DFT results

When the reaction Mo(CH3C(O)CC(CH3)O)(acac)* → Mo(acac)* + CH3C(O)CC(CH3)O* on Mo(110) (acac: acetylacetonate) is calculated with harmonic transition-state theory on r2SCAN+rVV10//rev-vdW-DF2 (remark: the same calculation in rev-vdW-DF2 missed its lab check on barriers; the barrier may be too low, as DFT didn't follow the whole path; the barrier may be far too high, as the path may not begin at the reactant's lowest pose; DFT didn't follow the whole path), the base-10 logarithm of the forward reaction rate constant in s⁻¹ at 200 °C is -5.2, the base-10 logarithm of the forward reaction rate constant in s⁻¹ at 300 °C is -1.9, the base-10 logarithm of the forward reaction rate constant in s⁻¹ at 400 °C is 0.4 and the log10 of the reverse reaction rate per site in s⁻¹ at unit coverages and 300 °C is 0.8.

When NH2N* dissociation to NHN* + H* at the (111) surface of nickel is calculated with harmonic transition-state theory on rev-vdW-DF2 (remark: this method missed its lab check on barriers), the base-10 logarithm of the forward reaction rate constant in s⁻¹ at 200 °C is 1.9, the base-10 logarithm of the forward reaction rate constant in s⁻¹ at 300 °C is 3.7, the base-10 logarithm of the forward reaction rate constant in s⁻¹ at 400 °C is 5.1 and the log10 of the reverse reaction rate per site in s⁻¹ at unit coverages and 300 °C is 3.8.

When O-assisted conversion of the EtCp ligand on Ir(211) (EtCp* + O* → cyclo[C(CHCH3)CHCHCHCH]* + OH*) is calculated with harmonic transition-state theory on r2SCAN+rVV10//rev-vdW-DF2 (remark: the same calculation in rev-vdW-DF2 missed its lab check on barriers), the 200 °C forward rate constant per site at unit coverages, log10(k/s⁻¹) is -4.3, the 300 °C forward rate constant per site at unit coverages, log10(k/s⁻¹) is -1.3, the 400 °C forward rate constant per site at unit coverages, log10(k/s⁻¹) is 0.8 and the log10 of the reverse reaction rate per site in s⁻¹ at unit coverages and 300 °C is -4.5.

We ran harmonic transition-state theory on RPBE//rev-vdW-DF2 on HCHO* → CH2* + O* on N/Ti-terminated TiN(100) (remark: the barrier may be too low, as DFT didn't follow the whole path) and found that its base-10 logarithm of the forward reaction rate constant in s⁻¹ at 200 °C is 4.3, its base-10 logarithm of the forward reaction rate constant in s⁻¹ at 300 °C is 5.9, its base-10 logarithm of the forward reaction rate constant in s⁻¹ at 400 °C is 7.0, its log10 of the reverse reaction rate per site in s⁻¹ at unit coverages and 300 °C is 6.7 and its log10 of the reactive uptake coefficient per gas-surface collision at T = 300 °C is -5.7.

When hfac ligand transfer from SiHOC(CF3)(CHC(CF3)(O))* to the Rh(111) surface to give SiH* (hfac: hexafluoroacetylacetonate) is calculated with harmonic transition-state theory on rev-vdW-DF2 (remark: this method missed its lab check on barriers), the base-10 logarithm of the forward reaction rate constant in s⁻¹ at 200 °C is 6.6, the base-10 logarithm of the forward reaction rate constant in s⁻¹ at 300 °C is 7.7, the base-10 logarithm of the forward reaction rate constant in s⁻¹ at 400 °C is 8.5 and the log10 of the reverse reaction rate per site in s⁻¹ at unit coverages and 300 °C is 9.6.

When the elementary step Co(acac)2* + O* → Co(CH3C(O)CHC(CH2)O)(acac)* + OH* over Co(0001) (acac: acetylacetonate) is calculated with harmonic transition-state theory on RPBE//rev-vdW-DF2 (remark: the barrier may be too low, as DFT didn't follow the whole path), the 200 °C forward rate constant per site at unit coverages, log10(k/s⁻¹) is 3.7, the 300 °C forward rate constant per site at unit coverages, log10(k/s⁻¹) is 5.2, the 400 °C forward rate constant per site at unit coverages, log10(k/s⁻¹) is 6.3 and the log10 of the reverse reaction rate per site in s⁻¹ at unit coverages and 300 °C is 6.2.

We ran harmonic transition-state theory on rev-vdW-DF2 on the breakup of surface-bound SiH3 into an adsorbed SiH2 fragment and one hydrogen adatom on the scandium/silicon-terminated (010) face of ScSi (c the shortest axis, b the longest) (remark: this method missed its lab check on barriers) and found that its base-10 logarithm of the forward reaction rate constant in s⁻¹ at 200 °C is 10.7, its base-10 logarithm of the forward reaction rate constant in s⁻¹ at 300 °C is 10.9 and its base-10 logarithm of the forward reaction rate constant in s⁻¹ at 400 °C is 11.1.

When the reaction CH2N* → HCN* + H* on Al-terminated Al3Ti(110) is calculated with harmonic transition-state theory on RPBE//rev-vdW-DF2, the base-10 logarithm of the forward reaction rate constant in s⁻¹ at 200 °C is -0.2, the base-10 logarithm of the forward reaction rate constant in s⁻¹ at 300 °C is 2.1, the base-10 logarithm of the forward reaction rate constant in s⁻¹ at 400 °C is 3.7 and the log10 of the reverse reaction rate per site in s⁻¹ at unit coverages and 300 °C is 8.7.